First-principles data

| compound | symmetry | theory | result |
|---|---|---|---|
| AsSeSi | Pnna, orthorhombic | HSE | high-frequency dielectric constant 7.35; refr. index 2.71; birefringence δ 0.472; electronic zero-frequency reflectivity R(0) 0.213; high-frequency polarizability α∞ 11.9 Å³ per formula unit |
| C₆CoN₆Rb₃ | P2₁/c, monoclinic | r²SCAN | highest LO frequency of the IR-active modes 2176 1/cm |
| HgMgP₄Si₂ | I4̄, tetragonal | r²SCAN | temperature derivative of the conduction band minimum energy at 300 K without thermal expansion -0.21 meV/K; CBM ZPR (fixed lattice) -42 meV; conduction band edge shift at 300 K (fixed lattice) -85 meV |
| Pr₇Pt₃ | P6₃mc, hexagonal | r²SCAN | SC gap with 4f magnetism ignored 0.25 meV; relative variation of the superconducting energy gap with 4f local moments excluded 15 %; λL (no 4f moments) 140 nm; ξ (no 4f moments) 110 nm; electronic heat capacity coefficient renormalised by electron-phonon coupling 34 mJ/(K² mol of formula units); density of states at the Fermi level for both spins 0.87 per eV per atom |